Calculated properties

Task: estimate the r2SCAN result for B4 Se1 Zr3 [P-6m2].
Answer: lowest optical phonon frequency at Γ 152 cm-1 and maximum zone-center phonon frequency without the nonanalytic correction 675 cm-1

Task: estimate the r2SCAN result for the (0001) surface plane of Al4 C4 Ca3 Mg3 O4 [R-3m].
Answer: surface energy per unit area 1.35 J/m²

Q: What does r2SCAN give for Ga1 In1 Mg2 N4 Sr1 [P4_2/m]?
A: The modulus of rigidity is 59 GPa and the Young's modulus is 151 GPa.

Q: What does r2SCAN give for Ba1 Ca1 N4 [C2/m]?
A: The ΔHf is -0.63 eV/atom.

Task: estimate the r2SCAN result for Dy2 Pb1 Pt2 [P4/mbm].
Answer: electrical resistivity of a square nanowire 8 nm wide at 300 K (r2SCAN) 22.0 μΩ·cm

Task: estimate the r2SCAN result for NaGa3N3H [P3m1].
Answer: aa component of the lattice thermal conductivity tensor at 300 K (BTE with r2SCAN force constants) 42.51 W/m·K, r2SCAN lattice thermal conductivity κL in the b direction at 300 K from the phonon Boltzmann equation 42.51 W/m·K, lattice contribution to the c-axis thermal conductivity at 300 K from Boltzmann transport theory at the r2SCAN level 2.51 W/m·K, r2SCAN BTE mean free path Λ50 at 50% thermal conductivity accumulation at 300 K 48.8 nm, isotopically pure average lattice thermal conductivity at 300 K (r2SCAN, BTE) 30.82 W/m·K and 4ph scattering rate Γ_4ph normalised by the total rate for heat-carrying modes at 300 K (BTE with r2SCAN force constants) 10.4 %

Task: estimate the r2SCAN result for the (310) surface of Zr3W4N12 [P4/nbm].
Answer: surface energy per unit area 1.29 J/m²

Q: What does r²SCAN+rVV10 give for As1 Ga2 Sb1 [Pna2_1]?
A: The modulus of rigidity is 40 GPa and the Young's modulus is 100 GPa.

Q: What does r²SCANh give for As1 Cu1 S1 Si1 [R3m]?
A: The static dielectric constant ε0 is 10.4.

Task: estimate the r²SCANh result for Lu3Ga2Al3O12 garnet.
Answer: theoretical smallest valence-to-conduction band separation at the same k-point 6.14 eV, crystallographic density Dx 7.21 g cm⁻³ and formation energy with respect to competing phases 15 meV atom⁻¹

Q: What does Boltzmann equation in r²SCAN+U give for CaV2O5 [Pmmn] (temperature: 300)?
A: The r2SCAN+U average phonon linewidth-to-frequency ratio at 300 K is 1.6 % and the coherence fraction κC/κL at 300 K (r2SCAN+U, BTE) is 4.73 %.

Q: What does r2SCAN give for the (1 1 2) surface plane of Ru1 Si1 Ti1 [Pnma]?
A: The E_vac − EF is 4.49 eV.

Q: What does r2SCAN give for CuIrO2 [R-3m]?
A: The crystallographic density Dx is 9.78 g cm⁻³, the formation energy with respect to competing phases is 179 meV atom⁻¹ and the energy of cohesion is 4.74 eV/atom.

Q: What does r2SCAN give for scandium orthoniobate [P2_12_12]?
A: The net magnetization is 0.00 Bohr magnetons per atom.

Task: estimate the r2SCAN result for Ca2 Fe1 H6 Pd1 [P4/mmm].
Answer: V/N 9.4 Å^3/atom

Q: What does Boltzmann equation in the hybrid HSE06 give for Ca1 O4 Sr1 [C2]?
A: The coherence fraction κC/κL at 300 K (HSE06, BTE) is 4.21 %, the anisotropy factor κ_lat(max)/κ_lat(min) at T = 300 K from the BTE with the HSE06 hybrid functional is 1.25, the lattice thermal conductivity along the least conductive direction at 300 K (BTE, HSE06) is 4.64 W/m·K, the HSE06 mean relative line width of the phonon modes at 300 K from the Peierls-Boltzmann equation is 2.24 % and the directionally averaged HSE06 κL at 300 K is 5.3 W/m·K.